| crystal | theory | result |
|---|---|---|
| hexagonal Ru(101̄0)/chalcopyrite CuBS₂(110) stack | r²SCAN+rVV10 | shortest interatomic distance across the interface 2.04 angstrom; dipole potential step across the interface 0.27 eV |
| tetragonal NbPd₃(001)/scheelite-type CaZnF₄(001) stack | r²SCAN+rVV10 | shortest interatomic distance across the interface 2.02 angstrom; dipole potential step across the interface -0.30 eV |
| AuCu3-type TmIn₃(100)/cubic ZnSe₂(100) stack | r²SCAN+rVV10 | shortest interatomic distance across the interface 2.67 angstrom; dipole potential step across the interface -1.08 eV |
| Fm-3m Co2MnSi(111) on R-3m SmSI(0001) | r²SCAN+rVV10 | shortest interatomic distance across the interface 3.36 angstrom |
| P63/mmc PtSb(10-10) on R-3c AlF3(11-20) | r²SCAN+rVV10 | shortest interatomic distance across the interface 3.02 angstrom; dipole potential step across the interface -1.45 eV |
| Pm-3n Cr3Si(110) on F-43m ScNiBi(110) | r²SCAN+rVV10 | shortest interatomic distance across the interface 2.50 angstrom; dipole potential step across the interface 0.45 eV |
| tetragonal YSi₂(001)/trigonal BaMg₂As₂(101̄1) stack | r²SCAN+rVV10 | shortest interatomic distance across the interface 2.40 angstrom; dipole potential step across the interface 1.39 eV |
| Pm-3n Nb3Pt(111) on P63/mmc BN(0001) | r²SCAN+rVV10 | shortest interatomic distance across the interface 2.37 angstrom; dipole potential step across the interface 0.95 eV |